Relaxed structures from a DFT study of these cases:
- Ru in place of one Si atom in the top plane of the Ni/Si-terminated NiSi(010) surface; axes b < a < c
- Ru in place of one Si atom 3.3 Å below the Ni/Si-terminated NiSi(010) surface; axes b < a < c
- Ru in place of one Si atom 5.0 Å below the Ni/Si-terminated NiSi(010) surface; axes b < a < c

They can include metastable forms, forms that only their symmetry keeps from distorting, and reference structures, such as a clean host or a free molecule. Many lattices were held, and may come from another functional. Learned potentials proposed many of the starting structures, and made any amorphous part.

A slab (28 Ni, 1 Ru and 27 Si atoms), relaxed in rev-vdW-DF2 with the first 16 atoms held:
56
Lattice="7.6088 0 0 -0.6272 7.5829 0 0 0 23.6" pbc="T T F"
Ni 6.301 1.15 5.5
Ni 0.941 2.583 5.5
Si 3.208 2.787 5.5
Si 6.317 3.427 5.5
Ni 2.183 4.942 5.5
Ni 4.431 6.374 5.5
Si 6.699 6.578 5.5
Si 2.199 7.218 5.5
Si 4.782 0.365 7.181
Si 0.283 1.005 7.181
Ni 2.55 1.209 7.181
Ni 4.799 2.641 7.181
Si 0.664 4.156 7.181
Si 3.774 4.796 7.181
Ni 6.041 5 7.181
Ni 0.681 6.433 7.181
Si 3.207 2.792 8.843
Si 6.318 3.404 8.831
Si 6.69 6.578 8.838
Si 2.205 7.204 8.839
Ni 6.287 1.137 8.858
Ni 0.934 2.571 8.865
Ni 2.175 4.929 8.895
Ni 4.425 6.362 8.86
Si 4.78 0.369 10.527
Si 0.267 0.983 10.518
Ni 2.555 1.215 10.501
Ni 4.804 2.647 10.54
Si 0.633 4.133 10.535
Si 3.808 4.782 10.52
Ni 6.054 4.986 10.51
Ni 0.672 6.436 10.532
Ni 2.206 4.938 12.11
Ni 6.283 1.135 12.222
Ni 0.917 2.506 12.163
Si 3.184 2.792 12.22
Ni 4.415 6.386 12.211
Si 6.654 6.577 12.171
Si 2.262 7.253 12.163
Si 6.278 3.43 12.262
Ni 0.771 6.393 13.61
Si 0.652 4.125 13.702
Si 4.757 0.406 13.942
Ni 2.509 1.19 13.889
Ni 4.743 2.692 13.872
Si 3.772 4.847 13.928
Ni 6.092 5.067 13.906
Si 0.214 0.855 13.964
Ni 0.815 2.592 15.403
Ni 1.959 4.905 15.425
Ni 6.244 1.141 15.468
Si 3.095 2.906 15.459
Ni 4.373 6.425 15.467
Si 2.153 7.145 15.589
Ru -0.198 6.868 15.846
Si 7.179 4.503 15.919

A slab (28 Ni, 1 Ru and 27 Si atoms), relaxed in rev-vdW-DF2 with the first 16 atoms held:
56
Lattice="7.6088 0 0 -0.6272 7.5829 0 0 0 23.6" pbc="T T F"
Ni 6.301 1.15 5.5
Ni 0.941 2.583 5.5
Si 3.208 2.787 5.5
Si 6.317 3.427 5.5
Ni 2.183 4.942 5.5
Ni 4.431 6.374 5.5
Si 6.699 6.578 5.5
Si 2.199 7.218 5.5
Si 4.782 0.365 7.181
Si 0.283 1.005 7.181
Ni 2.55 1.209 7.181
Ni 4.799 2.641 7.181
Si 0.664 4.156 7.181
Si 3.774 4.796 7.181
Ni 6.041 5 7.181
Ni 0.681 6.433 7.181
Si 3.196 2.791 8.833
Si 6.323 3.406 8.827
Si 6.695 6.58 8.844
Si 2.198 7.205 8.845
Ni 6.294 1.136 8.859
Ni 0.931 2.571 8.859
Ni 2.17 4.929 8.889
Ni 4.426 6.363 8.864
Si 4.776 0.376 10.517
Si 0.276 1.009 10.535
Ni 2.555 1.225 10.51
Ni 4.8 2.643 10.517
Si 0.644 4.124 10.545
Si 3.794 4.769 10.516
Ni 6.048 4.981 10.508
Ni 0.675 6.434 10.546
Ni 2.202 4.923 12.116
Si 6.635 6.614 12.132
Ni 6.287 1.131 12.235
Ni 0.916 2.534 12.21
Si 3.202 2.788 12.234
Si 6.282 3.393 12.212
Ni 4.399 6.388 12.174
Si 2.269 7.258 12.169
Ni 0.745 6.371 13.564
Si 0.595 4.154 13.776
Ni 6.013 5.052 13.756
Si 4.788 0.424 13.946
Ni 2.547 1.178 13.895
Ni 4.777 2.728 13.935
Si 3.729 4.893 13.919
Si 0.222 0.745 14.05
Ni 0.846 2.535 15.313
Si 3.071 2.933 15.421
Ni 1.967 4.933 15.398
Ni 6.241 1.24 15.508
Ni 4.209 6.47 15.502
Si 1.695 7.159 15.592
Si 6.542 3.82 15.662
Ru 6.965 6.481 15.703

A slab (28 Ni, 1 Ru and 27 Si atoms), relaxed in rev-vdW-DF2 with the first 16 atoms held:
56
Lattice="7.6088 0 0 -0.6272 7.5829 0 0 0 23.6" pbc="T T F"
Ni 6.301 1.15 5.5
Ni 0.941 2.583 5.5
Si 3.208 2.787 5.5
Si 6.317 3.427 5.5
Ni 2.183 4.942 5.5
Ni 4.431 6.374 5.5
Si 6.699 6.578 5.5
Si 2.199 7.218 5.5
Si 4.782 0.365 7.181
Si 0.283 1.005 7.181
Ni 2.55 1.209 7.181
Ni 4.799 2.641 7.181
Si 0.664 4.156 7.181
Si 3.774 4.796 7.181
Ni 6.041 5 7.181
Ni 0.681 6.433 7.181
Si 3.188 2.767 8.836
Si 6.323 3.411 8.833
Ni 6.298 1.142 8.868
Ni 0.929 2.568 8.868
Ni 2.162 4.931 8.856
Ni 4.424 6.372 8.891
Si 6.706 6.583 8.855
Si 2.184 7.219 8.853
Si 4.736 0.403 10.496
Si 0.296 1.007 10.541
Ni 4.784 2.646 10.529
Si 0.634 4.162 10.517
Si 3.759 4.71 10.466
Ni 6.058 4.975 10.497
Ni 0.704 6.465 10.548
Ni 2.554 1.227 10.568
Ni 4.423 6.294 11.93
Ni 2.153 4.954 12.118
Ni 6.284 1.138 12.151
Ni 0.926 2.612 12.208
Si 6.284 3.394 12.212
Si 6.694 6.65 12.185
Si 3.219 2.76 12.309
Si 2.302 7.267 12.336
Ni 5.995 5.099 13.679
Si 0.584 4.266 13.812
Si 3.693 4.993 13.77
Si 0.215 1.052 13.909
Ni 4.844 2.522 13.936
Ni 2.54 1.237 14.006
Ni 0.612 6.532 13.951
Ru 4.503 7.366 14.197
Si 2.535 7.069 15.308
Ni 0.906 2.69 15.352
Ni 2.057 4.933 15.406
Si 3.195 2.988 15.491
Si 6.341 6.59 15.534
Ni 6.394 1.314 15.602
Si 6.412 3.555 15.607
Ni 4.649 4.909 15.793

A slab (28 Ni, 1 Ru and 27 Si atoms), relaxed in rev-vdW-DF2 with the first 16 atoms held:
56
Lattice="7.6088 0 0 -0.6272 7.5829 0 0 0 23.6" pbc="T T F"
Ni 6.301 1.15 5.5
Ni 0.941 2.583 5.5
Si 3.208 2.787 5.5
Si 6.317 3.427 5.5
Ni 2.183 4.942 5.5
Ni 4.431 6.374 5.5
Si 6.699 6.578 5.5
Si 2.199 7.218 5.5
Si 4.782 0.365 7.181
Si 0.283 1.005 7.181
Ni 2.55 1.209 7.181
Ni 4.799 2.641 7.181
Si 0.664 4.156 7.181
Si 3.774 4.796 7.181
Ni 6.041 5 7.181
Ni 0.681 6.433 7.181
Ni 6.295 1.127 8.84
Si 3.173 2.809 8.813
Si 6.375 3.427 8.793
Si 6.661 6.589 8.821
Si 2.193 7.203 8.845
Ni 0.931 2.583 8.862
Ni 2.169 4.932 8.9
Ni 4.391 6.341 8.9
Ni 4.873 2.663 10.306
Si 4.692 0.385 10.526
Si 0.273 1.02 10.522
Ni 2.536 1.231 10.478
Ni 6.041 5.005 10.489
Ni 0.634 6.447 10.505
Si 0.669 4.138 10.589
Si 3.761 4.677 10.647
Ni 6.188 1.181 12.103
Si 6.616 6.638 12.138
Ni 1.002 2.514 12.191
Si 6.118 3.434 12.195
Ni 2.151 5.001 12.204
Si 2.1 7.325 12.231
Ni 4.336 6.452 12.263
Ru 3.74 2.499 12.574
Si 0.532 4.146 13.678
Si 3.871 4.594 13.694
Ni 6.078 5.108 13.774
Ni 0.546 6.439 13.849
Si 4.688 0.708 13.95
Si 0.051 0.984 13.899
Ni 2.272 1.051 14.046
Ni 5.472 2.858 14.554
Ni 4.31 6.353 15.083
Si 3.224 2.74 15.209
Ni 2.124 4.784 15.178
Ni 0.814 2.618 15.314
Si 2.21 7.004 15.415
Ni 6.299 0.891 15.642
Si 6.582 6.44 15.656
Si 6.837 4.073 15.938

A slab (28 Ni, 1 Ru and 27 Si atoms), relaxed in rev-vdW-DF2 with the first 16 atoms held:
56
Lattice="7.6088 0 0 -0.6272 7.5829 0 0 0 23.6" pbc="T T F"
Ni 6.301 1.15 5.5
Ni 0.941 2.583 5.5
Si 3.208 2.787 5.5
Si 6.317 3.427 5.5
Ni 2.183 4.942 5.5
Ni 4.431 6.374 5.5
Si 6.699 6.578 5.5
Si 2.199 7.218 5.5
Si 4.782 0.365 7.181
Si 0.283 1.005 7.181
Ni 2.55 1.209 7.181
Ni 4.799 2.641 7.181
Si 0.664 4.156 7.181
Si 3.774 4.796 7.181
Ni 6.041 5 7.181
Ni 0.681 6.433 7.181
Ni 0.946 2.481 8.704
Si 3.181 2.838 8.842
Ni 2.172 4.984 8.811
Ni 6.268 1.157 8.87
Si 6.418 3.455 8.941
Ni 4.403 6.401 8.896
Si 6.687 6.582 8.878
Si 2.175 7.252 8.869
Si 4.743 0.428 10.541
Ni 2.494 1.305 10.537
Si 3.663 4.811 10.544
Ni 5.972 5.035 10.538
Ni 0.689 6.424 10.542
Si 0.233 1.098 10.561
Ni 4.746 2.693 10.575
Ru 0.717 3.803 10.705
Si 6.413 3.396 12.143
Si 3.079 2.858 12.244
Ni 4.409 6.417 12.171
Si 6.697 6.577 12.191
Si 2.164 7.327 12.244
Ni 6.254 1.095 12.256
Ni 2.226 5.089 12.295
Ni 0.921 2.248 12.557
Ni 4.786 2.651 13.802
Si 0.671 4.172 13.796
Ni 6.056 4.987 13.844
Si 4.784 0.34 13.945
Si 3.82 4.844 13.893
Ni 0.649 6.418 13.936
Si 0.21 0.833 14.09
Ni 2.575 1.119 14.051
Ni 0.915 2.574 15.34
Si 6.383 3.361 15.439
Ni 2.157 4.882 15.406
Si 3.185 2.86 15.46
Ni 4.42 6.31 15.522
Ni 6.2 1.081 15.558
Si 2.302 7.113 15.605
Si 6.662 6.526 15.658
